Simulation summary

## (010)-oriented Ag2HgSeSiTe3 surface (Cm), thickness t = 4.4 Å
PBEsol results
E_surf: 0.28 J/m^2

## Ba2CrNbO6 (Fm-3m), Co_Cr defect, 1/4 substitution
r²SCAN results
remark: not the ground state; doubtful: the moment doesn't fit the electron count, so bands are partly filled on this k-mesh
calculated width of the largest electronic gap close to E_F: 1.725 eV
calculated highest occupied to lowest unoccupied eigenvalue gap: 0.000 eV

## AuCsF6 (R-3m)
HSE06 results
average volume per atom: 19.8 Å³/atom

## Ba2PdRh3Sb4 (C222), Ge_Sb defect (site 2 of 3), 1/12 substitution
r²SCAN results
substitution energy: 0.45 eV

## Zn5STe4 (Cm), Sb substituting for Zn (next to 4 Te), 1 in 25
PBEsol results
substitution energy: 2.66 eV

## H4INaO2 (P-1), Cl_I defect, 1/6 substitution
HSE06 results
calculated width of the largest electronic gap close to E_F: 4.763 eV
calculated highest occupied to lowest unoccupied eigenvalue gap: 4.763 eV

## (110)-oriented GaLa3O surface (P4/mmm), thickness t = 10.7 Å
r²SCAN results
nearest-neighbor distance averaged over all atoms: 2.609 Å
film thickness (nucleus to nucleus): 8.532 Å
minimum interatomic distance: 2.401 Å

## HfFePtAl (F-43m), (110) surface, 4.4 Å film
r²SCAN results
DOS within ~0.2 eV of E_F: 0.557 states/eV per atom
maximum local spin moment: 2.605 μ_B

## Mg2RhZr (P4mm)
r2SCAN+rVV10 results
calculated E_gap: 0.00 eV

## CoGa3Sc (Pm-3m), neutral Vac_Ga defect (14-fold site), 30-atom cell, μ_i = μ_i(pure element)
MACE-MPA-0 (machine-learned potential) results
ΔE_f: 1.15 eV

## CrHfN4VZr (Pmm2)
LDA results
remark: doubtful: it includes the strain energy of another functional's geometry
ΔE_f: -1.75 eV atom⁻¹

## AlCuMo2Ru4 (R-3m)
SevenNet-l3i5 (machine-learned potential) results
elastic constant C44: 63.28 GPa
isotropic Poisson ratio (VRH): 0.381
v_L (polycrystal): 6.193 km s⁻¹
isotropic aggregate V_S: 2.712 km s⁻¹
Debye temperature derived from elastic moduli: 376.2 K

## (010)-oriented BiHfZr surface (Pnma), thickness t = 7.8 Å
BLYP results
DOS within ~0.2 eV of E_F: 0.998 states/eV per atom

## (101)-oriented Co2Ni3 surface (I4/mmm), thickness t = 9.7 Å
PBEsol results
E_surf: 2.81 J/m^2

## (110)-oriented In3LaY2 surface (P4/mmm), thickness t = 8.0 Å
PBEsol results
remark: doubtful: the cells may differ in a second way, such as a distortion that only some of them made, so their differences needn't come from the stated change
DOS within ~0.2 eV of E_F: 1.289 states/eV per atom

## C2Ti3Zr (P-3m1), neutral Zr_Ti defect, 36-atom cell, μ_i = μ_i(pure element)
HSE06 results
remark: doubtful: it includes the strain energy of another functional's geometry
ΔE_f: 0.19 eV

## (100)-oriented LaSi4Sr surface (I-4m2), thickness t = 4.4 Å
HSE06 results
electron work function: 3.06 eV

## CuMoO4-III, As_Cu defect, 1/4 substitution
r²SCAN results
remark: not the ground state
total spin moment per cell: 2 μ_B
maximum local spin moment: 0.595 μ_B

## (10-11)-oriented AuCo2Sn4 surface (R-3m), thickness t = 10.7 Å
SCAN+rVV10 results
remark: doubtful: it includes the strain energy of another functional's geometry
E_surf: 1.17 J/m^2

## Hf2Sb3Sc3 (P6_3/mcm), In_Sb defect, 1/12 substitution
PET-OMat-S (machine-learned potential) results
substitution energy: 1.08 eV

## Ca2InLaSe4 (P2/m)
SCAN results
ΔE_f: -1.84 eV atom⁻¹

## C4NbTa4V3 (P3m1), neutral Va_Ta defect (site 3 of 4), 48-atom cell, μ_i = μ_i(pure element)
PBEsol results
ΔE_f: 5.28 eV

## ZnInGe (P-1)
r²SCAN results
remark: doubtful: it relaxed to a cell whose proportions differ from the given one's by over 8%
DOS within ~0.4 eV of E_F: 0.356 states/eV per atom

## Nb8Ir (I4/mmm), (110) surface, 6.8 Å film
PBEsol results
electron work function: 4.64 eV